Simulation summary

We ran LC-ωPBE on a C dangling bond (backed by three Si) near the interface of SiO2 on the polar faces of 4H-SiC (model 3) (0.8 Å into the 4H-SiC from interface 2, the C face, (000-1), of 4H-SiC against SiO2, total charge 0, reaction: C• + H2 → C-H + H) (remark: one path at one site in one model; the same calculation in HSE06 missed its lab check) and found that its energy of the reaction-path starting point relative to the neutral dangling bond and H2 at infinite separation is 0.86 eV, its saddle-point energy relative to the neutral dangling bond and H2 at infinite separation is 0.98 eV, its EFS relative to neutral DB + H2(g) is 0.57 eV and its asymptotic reaction energy (separated reactants to separated products) is 0.07 eV.

When a Si dangling bond (three O back bonds) near the SiO2/Si(001) interface (model 4) (3.8 Å into the amorphous SiO2 from interface 1, total charge 0, reaction: Si• + H2 → Si-H + H) is calculated with r2SCAN (remark: one path at one site in one model; the same calculation in HSE06 missed its lab check), the energy of the reaction-path starting point relative to the neutral dangling bond and H2 at infinite separation is 0.10 eV, the saddle-point energy relative to the neutral dangling bond and H2 at infinite separation is 0.50 eV, the EFS relative to neutral DB + H2(g) is 0.39 eV and the asymptotic reaction energy (separated reactants to separated products) is 0.39 eV.

When a Ga dangling bond (backed by three N) near the interface of Si3N4 on GaN(1-100) (0.7 Å into the GaN from interface 1, total charge 0, reaction: Ga• + H2 → Ga-H + H) is calculated with RPBE (remark: one path at one site in one model; not checked against measurements), the energy of the reaction-path starting point relative to the neutral dangling bond and H2 at infinite separation is 1.00 eV and the asymptotic reaction energy (separated reactants to separated products) is 1.90 eV.

We ran LC-ωPBE on an As dangling bond, one As, one Ga and one In backbond, near the Al2O3/In0.5Ga0.5As(001) interface with As-terminated In0.5Ga0.5As (1.4 Å into the In0.5Ga0.5As from interface 2, the lower As-terminated (001) face of In0.5Ga0.5As against Al2O3, total charge 0, reaction: As• + H2 → As-H + H) (remark: one path at one site in one model; the dangling bond's spin starts on another atom; the released atom ends up bonded, not free; not checked against measurements) and found that its energy of the reaction-path starting point relative to the neutral dangling bond and H2 at infinite separation is -0.22 eV and its asymptotic reaction energy (separated reactants to separated products) is 1.37 eV.

We ran RPBE on Ge dangling bond back-bonded to two Ge and one O near the Al2O3/Ge(001) interface (0.3 Å into the Ge from interface 2, the lower (001) face of Ge against Al2O3, total charge 0, reaction: Ge• + H2 → Ge-H + H) (remark: one path at one site in one model; the released atom ends up bonded, not free; an end point may not be fully relaxed; the path dips below its start; not checked against measurements) and found that its energy of the reaction-path starting point relative to the neutral dangling bond and H2 at infinite separation is 0.74 eV.

We ran RPBE on a dangling bond of Si3≡Si• type near the Si(001)/HfO2 interface (0.6 Å into the Si from interface 1, the upper (001) face of Si against HfO2, total charge 0, reaction: Si• + H2 → Si-H + H) (remark: one path at one site in one model; the released atom ends up bonded, not free; the same calculation in HSE06 missed its lab check) and found that its energy of the reaction-path starting point relative to the neutral dangling bond and H2 at infinite separation is 0.63 eV, its saddle-point energy relative to the neutral dangling bond and H2 at infinite separation is 1.65 eV, its EFS relative to neutral DB + H2(g) is 0.90 eV and its asymptotic reaction energy (separated reactants to separated products) is 1.51 eV.

When a Si-centred dangling bond with mixed Si₂Ge back-bonding near SiO2 on Si-strained Si0.75Ge0.25(110) (0.8 Å into the Si0.75Ge0.25 from interface 2, total charge 0, reaction: Si• + H2 → Si-H + H) is calculated with HISS (remark: one path at one site in one model; the released atom ends up bonded, not free; the same calculation in HSE06 missed its lab check), the energy of the reaction-path starting point relative to the neutral dangling bond and H2 at infinite separation is 0.20 eV, the saddle-point energy relative to the neutral dangling bond and H2 at infinite separation is 1.37 eV, the EFS relative to neutral DB + H2(g) is 0.90 eV and the asymptotic reaction energy (separated reactants to separated products) is 1.14 eV.

When a dangling bond of Si3≡Si• type near the Si(001)/Si2N2O interface (1.0 Å into the Si from interface 2, total charge 0, reaction: Si• + H2 → Si-H + H) is calculated with HISS (remark: one path at one site in one model; the released atom ends up bonded, not free; an end point may not be fully relaxed; the same calculation in HSE06 missed its lab check), the energy of the reaction-path starting point relative to the neutral dangling bond and H2 at infinite separation is 0.59 eV, the saddle-point energy relative to the neutral dangling bond and H2 at infinite separation is 1.47 eV and the asymptotic reaction energy (separated reactants to separated products) is 1.16 eV.

When a 2Si+1Ga-backed N dangling-bond trap near Si3N4 on polar-face Al0.25Ga0.75N (1.1 Å into the amorphous Si3N4 from interface 1, the metal face, (0001), of Al0.25Ga0.75N against Si3N4, total charge 0, reaction: N• + H2 → N-H + H) is calculated with LC-ωPBE (remark: one path at one site in one model; the released atom ends up bonded, not free; not checked against measurements), the energy of the reaction-path starting point relative to the neutral dangling bond and H2 at infinite separation is 1.87 eV, the saddle-point energy relative to the neutral dangling bond and H2 at infinite separation is 2.03 eV, the EFS relative to neutral DB + H2(g) is -0.04 eV and the asymptotic reaction energy (separated reactants to separated products) is 0.13 eV.